Computed values

r2SCAN run on In3Ga2N5 (R3m) finished: D_calc = 6.622 g cm⁻³, average nearest-neighbour interatomic distance = 2.038 Å, cell length a = 3.390 Å, c = 41.87 Å, mean bond length between the N site and its 4 nearest neighbours = 2.084 Å
r2SCAN run on Pb5Ge3Si2 (R3m) finished: D_calc = 7.600 g cm⁻³, average nearest-neighbour interatomic distance = 2.666 Å, cell length a = 3.713 Å, c = 71.92 Å, mean bond length between the Pb site and its 4 nearest neighbours = 3.372 Å
PBEsol run on Sr2Pd (Fm-3m) finished: D_calc = 4.700 g cm⁻³, average nearest-neighbour interatomic distance = 3.185 Å, cell length a = 7.356 Å, mean bond length between the Pd site and its 8 nearest neighbours = 3.185 Å
r2SCAN run on AgNi3Al4 (Cmmm) finished: D_calc = 6.363 g cm⁻³, average nearest-neighbour interatomic distance = 2.525 Å, cell length a = 6.083 Å, b = 11.86 Å, c = 2.834 Å, mean bond length between the Ag site and its 14 nearest neighbours = 2.791 Å